DFT results

According to HSE06 ΔSCF on r2SCAN+rVV10 geometries, a Br atom (bonded to Ti; one of 4 alike) of intact adsorbed TiBr4 on Si(100)-(2×1), with one OH and one H on each dimer, and every OH on the same side of the row (coverage 0.85 per nm²) (remark: its lab check passed, but had no case like this; the surface is metastable, as it has a lower form; less sure, as electrons probably drifted into a level that the hole pulls down) has a BE(Br 3d5/2) relative to E_vac of the surface prior to adsorption (single-line experimental calibration) of 73.88 eV.
At the rev-vdW-DF2 level, inward hopping of N at the Si termination of ZrSi2(021) (axis convention c < a < b, Γ_N = 9.8 nm⁻² (6 atoms per cell), only the most weakly bound adatom moves, most stable surface site → most stable site 0–2.58 Å deep) (remark: not checked against measurements; the layer reconstructs the surface, and other reconstructions may be lower) shows an effective barrier for the overall process, ZPE not included of 0.45 eV, a ZPE correction to the activation energy of -0.02 eV and a pre-exp. factor (300 °C) of 6.3e+12 s⁻¹.
According to DFT-HSE06, the germanium-silicon pair (Ge_Zr–Si_Zr) in monoclinic zirconia (charge +1, spin 1/2, about C1 symmetry, nucleus: Zr with 7 O at 2.04 to 2.27 Å, 2.25 Å from the atom with the most spin) (remark: the isotropic part is numerically unsure by about 3 MHz; the isotropic part lacks core polarization) has a ⁹¹Zr isotropic hyperfine coupling constant of 5.65 MHz.
According to optB88-vdW//rev-vdW-DF2, the reaction MoO2(acac)2* → MoO2(CH3C(O)CHC(CH2)O)(acac)* + H* on Mo(321) precovered with 16.2 B per nm² (1.67 nm² cell, acac: acetylacetonate) (remark: the same calculation in rev-vdW-DF2 missed its lab check on clean surfaces' barriers) has an energy barrier for the surface reaction from the adsorbed initial state of 0.85 eV and a transition-state energy referenced to the vapour-phase reactant of -3.49 eV.
At the PBE0-D3(BJ)//ωB97X-D3(BJ) level, the gas-phase dissociative ionization e⁻ + WCl5(NEt2) → WCl5⁺ + NEt2 + 2 e⁻ (remark: not checked against measurements) shows a thermodynamic threshold energy at 0 K of 10.63 eV.
At the DFT-r2SCAN level, an O atom (bonded to 2 In, 1 Ga and 2 Zn; 3.29 Å from the defect) at an O vacancy with one H 3.1 Å away (charge -1; as H on metal; the missing O was bonded to 2 Ga and 1 Zn; the metals nearest to the vacant site are In at 1.8 Å, Zn at 2.1 Å, Ga at 2.7 Å, In at 3.0 Å and Ga at 3.1 Å) in amorphous In-Ga-Zn-O (In:Ga:Zn = 1:1:2) (remark: such values missed their lab check; a learned potential made the glass; it may ionize in a larger cell; metals trap two of the electrons, and in HSE06 such forms are almost never as stable as charge +1) shows a nuclear quadrupole coupling constant C_Q of ¹⁷O of -1.42 MHz and an asymmetry parameter η of the electric field gradient tensor of 0.88.
At the HSE06 on r2SCAN geometries level, a Zn atom (neighbours O at 1.88, 1.92 and 2.03 Å; nearest metal Zn at 2.64 Å; 1.77 Å from the defect) at an O vacancy with one H 2.3 Å away (charge 0; as H on metal; the missing O was bonded to 1 In and 3 Zn; the metals nearest to the vacant site are Zn at 1.7 Å, Zn at 1.8 Å, Zn at 1.8 Å, In at 2.3 Å and Ga at 3.6 Å) in amorphous In-Ga-Zn oxide (In:Ga:Zn = 1:1:4) (remark: not checked against measurements; a learned potential made the glass; it may ionize in a larger cell; the isotropic part lacks core polarization; this form is never the stable one in HSE06) shows an isotropic part of the ⁶⁷Zn hyperfine interaction of 131 MHz, a smallest-magnitude ⁶⁷Zn A-tensor principal component of 120 MHz, a ⁶⁷Zn HFC tensor principal value of intermediate magnitude of 124 MHz and a largest-magnitude principal value of the ⁶⁷Zn hyperfine tensor of 150 MHz.
According to r2SCAN+rVV10 on rev-vdW-DF2 geometries, an ordered monolayer of the carboxylic acid C11H5F17O2 (R-COOH → RCOO* + H*, R = 1H,1H,2H,2H-perfluorodecyl, H* on a surface anion) on clean (10-10) facet of GaN (areal density 2.43 nm⁻², 2-molecule supercell) (remark: this kind of calculation missed its lab check; such changes were mostly too negative) has a ΔWF upon coating (vacuum-level offset, band bending not included) of -0.04 eV.